r2SCAN meta-GGA predicts that YTa2Ga2 (I4/mmm) has a number of 4d electrons per yttrium atom in filled states of 2.0, an yttrium 4d band centre (filled states only, Fermi level at zero) of -1.78 eV, a number of 5d electrons per tantalum atom in filled states of 4.0, a tantalum 5d band centre (filled states only, Fermi level at zero) of -1.61 eV, a number of 4s electrons per gallium atom in filled states of 1.1 and a gallium 4s band centre (filled states only, Fermi level at zero) of -6.84 eV.
r2SCAN meta-GGA predicts that TlBeB3O6 (No. 33) has a number of 2p electrons per oxygen atom in filled states of 4.9 and an O 2p-band center vs. VBM (occupied states) of -3.55 eV.
r2SCAN+rVV10 gives C14H10ClNO6 (No. 2) a number of 2p electrons per nitrogen atom in filled states of 3.8, a N 2p-band center vs. VBM (occupied states) of -6.85 eV, a number of 3p electrons per chlorine atom in filled states of 5.1 and a Cl 3p-band center vs. VBM (occupied states) of -3.21 eV.
r2SCAN+rVV10 predicts that C11H11ClNO5Re (Pc) has a number of 2p electrons per carbon atom in filled states of 2.6, a C 2p-band center vs. VBM (occupied states) of -5.51 eV, a number of 2p electrons per oxygen atom in filled states of 4.4, an O 2p-band center vs. VBM (occupied states) of -5.23 eV, a number of 3p electrons per chlorine atom in filled states of 5.6 and a Cl 3p-band center vs. VBM (occupied states) of -1.71 eV.
r2SCAN meta-GGA predicts that BaLa3Al2 (No. 26) has a number of 5p electrons per barium atom in filled states of 5.8, a barium 5p band centre (filled states only, Fermi level at zero) of -14.00 eV, a number of 5d electrons per lanthanum atom in filled states of 2.3, a lanthanum 5d band centre (filled states only, Fermi level at zero) of -1.36 eV, a number of 4f electrons per lanthanum atom in filled states of 0.1 and a lanthanum 4f band centre (filled states only, Fermi level at zero) of -0.85 eV.
r2SCAN meta-GGA gives La2Pd3InSn4 (No. 115) a number of 5d electrons per lanthanum atom in filled states of 2.1, a lanthanum 5d band centre (filled states only, Fermi level at zero) of -2.27 eV, a number of 4f electrons per lanthanum atom in filled states of 0.2, a lanthanum 4f band centre (filled states only, Fermi level at zero) of -1.55 eV, a number of 4d electrons per palladium atom in filled states of 9.3 and a palladium 4d band centre (filled states only, Fermi level at zero) of -3.38 eV.
r2SCAN meta-GGA gives Ag8In4Ga (No. 25) a number of 4s electrons per gallium atom in filled states of 1.4, a gallium 4s band centre (filled states only, Fermi level at zero) of -6.26 eV, a number of 4p electrons per gallium atom in filled states of 2.3 and a gallium 4p band centre (filled states only, Fermi level at zero) of -3.18 eV.
r2SCAN meta-GGA predicts that Ba5Zn2(BO3)4F2 (No. 15) has a number of 2p electrons per oxygen atom in filled states of 5.2, an O 2p-band center vs. VBM (occupied states) of -2.63 eV, a number of 2p electrons per fluorine atom in filled states of 5.8 and a F 2p-band center vs. VBM (occupied states) of -3.43 eV.
r2SCAN meta-GGA predicts that SrMgAsF (No. 129) has a number of 4s electrons per arsenic atom in filled states of 1.8, an As 4s-band center vs. VBM (occupied states) of -9.70 eV, a number of 4p electrons per arsenic atom in filled states of 5.0, an As 4p-band center vs. VBM (occupied states) of -1.48 eV, a number of 2p electrons per fluorine atom in filled states of 5.8 and a F 2p-band center vs. VBM (occupied states) of -5.58 eV.
r2SCAN meta-GGA predicts that Ba3HfRu2O9 (No. 194) has a number of 5p electrons per barium atom in filled states of 5.9, a barium 5p band centre (filled states only, Fermi level at zero) of -12.30 eV, a number of 5d electrons per hafnium atom in filled states of 1.8, a hafnium 5d band centre (filled states only, Fermi level at zero) of -4.56 eV, a number of 4d electrons per ruthenium atom in filled states of 5.9 and a ruthenium 4d band centre (filled states only, Fermi level at zero) of -3.85 eV.
r2SCAN+rVV10 predicts that RbCrP2Se3S4 (C2) has a number of 4p electrons per rubidium atom in filled states of 6.0, a Rb 4p-band center vs. VBM (occupied states) of -10.33 eV, a number of 3d electrons per chromium atom in filled states of 4.7, a Cr 3d-band center vs. VBM (occupied states) of -1.80 eV, a number of 3p electrons per phosphorus atom in filled states of 2.9 and a number of 4p electrons per selenium atom in filled states of 4.4.
r2SCAN meta-GGA predicts that Ba3As2O6 (P-1) has a number of 2p electrons per oxygen atom in filled states of 5.2 and an O 2p-band center vs. VBM (occupied states) of -2.61 eV.